According to LAK on r2SCAN geometries, an O atom (bonded to 1 Ga and 2 Zn at 1.84 to 1.97 Å) in amorphous InGaZnO4 quenched at 270 K/ps (defect-free, quenched sample 2) (remark: such values missed their lab check; a learned potential made the glass; the sign means little, as η is near 1) has a ¹⁷O QCC (C_Q) of 3.33 MHz.